Calculated properties

Ga<sub>4</sub>Se<sub>3</sub>STe<sub>2</sub> (Cm) by GGA-PBEsol => mean high-frequency relative permittivity 7.259, static refractive index n(0) averaged over directions 2.694
LaAlGe (lanthanum aluminum germanide) (P-6m2) by GGA-PBEsol => lattice parameter a 4.286 Å, unit-cell edge length c 4.301 Å, theoretical density 5.787 g cm⁻³, average nearest-neighbour interatomic distance 2.743 Å
MgGeO<sub>3</sub> (magnesium metagermanate) (R32) by HSE => m<sub>e</sub>* 0.33 m₀
Al<sub>3</sub>N<sub>2</sub>P (P3m1) by HISS (remark: doubtful) => theoretical minimum direct band gap 0.405 eV
Ga<sub>3</sub>AlSeTe<sub>3</sub>S<sub>2</sub> (Cm) by BEEF-vdW (remark: doubtful: it includes the strain energy of another functional's geometry) => enthalpy of formation -0.5 eV per atom
Gd<sub>3</sub>TiO (P-4m2) by r²SCAN (remark: doubtful) => bulk modulus K 71 GPa
Ge<sub>3</sub>Si<sub>2</sub> (R-3m), +3% (0001) biaxial strain by r²SCAN => out-of-plane strain ε<sub>⊥</sub> for the (0001) orientation -0.975 %
alpha-tungsten diphosphide, +1.5% uniaxial deformation along [100] by r²SCAN => longest center-to-vertex distance in the P coordination polyhedron 2.763 Å, average transverse strain -0.289 %
Ca<sub>2</sub>Pt<sub>3</sub>Zn (R-3m) by GGA-PBEsol => near-Fermi-level density of states (DOS, window half-width ≈ 0.2 eV) 0.305 states/eV per atom, Voigt–Reuss–Hill shear modulus 55.22 GPa, Young's modulus (Voigt–Reuss–Hill average) 144.7 GPa, elastic stiffness constant C<sub>11</sub> 230.5 GPa, elastic stiffness constant C<sub>12</sub> 82.78 GPa, elastic stiffness constant C<sub>13</sub> 78.82 GPa
Sr<sub>2</sub>MnO<sub>2</sub>Cl<sub>2</sub> (I4/mmm), -1.6% uniaxial deformation along [001] by MS1 => magnetic moment per atom 0.7 Bohr magnetons per atom
Ca<sub>2</sub>PdAu (Fm-3m) by GGA-PBEsol => mean atomic volume 22 A^3/atom
LaSn (P2<sub>1</sub>/m) by r²SCAN => mean atomic volume 32 A^3/atom